Computed values

Calculations on zinc blende Al0.67Sc0.33N with Mg on 6.25% of the cation sites and compensating vacancies on 2.08% of the N sites (stress-free, one quasi-random Al29Sc16Mg3N47 cell) with DFT (LDA) (remark: not checked against measurements) yield an energy difference from the wurtzite phase, E − E_wurtzite of 132.6 meV per formula unit.

Calculations on the reaction Al(CH3)2Cl* + TiBr4* → Al(CH3)2BrCl* + TiBr3* on Al-terminated γ-TiAl(110) with harmonic transition-state theory on r2SCAN+rVV10//rev-vdW-DF2 (remark: the same calculation in rev-vdW-DF2 missed its lab check on barriers; the energy of spin polarization is rev-vdW-DF2's; the program warned about an electronic state; close to its periodic image, so may depend on the cell's size; only an estimate, as no saddle converged; the slab's lower magnetic state isn't used; further bonds break past the saddle) yield a log10 of the forward rate constant in s⁻¹ at 200 °C, per site at unit coverages of 0.5, a log10 of the forward rate constant in s⁻¹ at 300 °C, per site at unit coverages of 2.4, a log10 of the forward rate constant in s⁻¹ at 400 °C, per site at unit coverages of 3.8 and a base-10 logarithm of the per-site reverse rate constant in s⁻¹ at 300 °C and unit coverages of 5.7.

Calculations on wurtzite AlN with La on 16.7% of the cation sites, with the dopants confined to every second basal plane (stress-free, Al40La8N48 cell, uniform polarization reversal through the layered hexagonal structure) with DFT-r2SCAN (remark: not checked against measurements) yield an energy barrier for polarization reversal of 314.2 meV per formula unit, an end-point energy difference of the switching path (final minus initial) at fixed dopant arrangement of 0.0 meV per formula unit and a half the switched polarization along c of 121.7 μC cm⁻².

With rev-vdW-DF2, we obtain for VF4 (vanadium tetrafluoride) [P21/c] (remark: not checked against measurements; has imaginary modes; open d shells are described poorly without a U) a Gibbs free energy of formation at 200 °C from solid V and F2 gas at 1 bar (harmonic approximation) of -2.558 eV atom⁻¹, a Gibbs free energy of formation at 300 °C from solid V and F2 gas at 1 bar (harmonic approximation) of -2.495 eV atom⁻¹ and a Gibbs free energy of formation at 400 °C from solid V and F2 gas at 1 bar (harmonic approximation) of -2.432 eV atom⁻¹.

With scalar-relativistic MP2, we obtain for an isolated pair of neutral Al and Mo atoms (lowest electronic state found, relative to the separate atoms) (remark: not checked against measurements) an interatomic potential at 0.6 Å of 599.0 eV, an interatomic potential at 0.7 Å of 365.6 eV, an interatomic potential at 0.8 Å of 236.1 eV, an interatomic potential at 1 Å of 102.5 eV, an interatomic potential at 1.1 Å of 66.26 eV and an interatomic potential at 1.2 Å of 42.96 eV.

With ωB97M-V//ωB97X-D3(BJ), we obtain for the gas-phase dissociation MoCl5(NHMe)⁺ → MoCl5 + NHMe⁺ (rearranged) (remark: not checked against measurements; far from the other functionals; the ion is at best metastable) a dissociation energy (T = 0 K) of -1.82 eV.

Calculations on a C atom (bonded to O and 2 C) of intact adsorbed hexafluoroacetylacetone (enol) on Ir(111), with a quarter layer of O in fcc hollows (2×2) (coverage 0.98 per nm²) with RPBE ΔSCF on r2SCAN+rVV10 geometries (remark: not checked against measurements; a bond of the surface opens) yield a core-level C 1s binding-energy shift (relative to C bonded to O and 2 C in gaseous Hhfac, 1.23, 1.43 and 1.54 Å from its heavy neighbours, after adding the adsorbate-free surface's work function) of -3.33 eV.

Calculations on MnP-type nickel monosilicide with LAK (remark: not checked against measurements) yield a ρ₀λ product along a (constant mean free path approximation) of 10.8 ×10⁻¹⁶ Ω m², a b-axis ρ₀λ figure of merit in the constant-mean-free-path approximation of 13.2 ×10⁻¹⁶ Ω m², a product of bulk resistivity and electron mean free path for current along c, with constant mean free path of 14.5 ×10⁻¹⁶ Ω m² and a directionally averaged resistivity–mean free path product, constant-λ approximation of 12.6 ×10⁻¹⁶ Ω m².